Simulation summary

low-density amorphous structure of InGaZnO<sub>4</sub> at 4.75 grams per cubic centimetre, O atom (bonded to 3 In at 2.06 to 2.15 Å), defect-free, quenched sample 3 by HSE06 on r2SCAN geometries (remark: such values missed their lab check; a learned potential made the glass) -> quadrupole coupling C_Q of ¹⁷O 4.38 MHz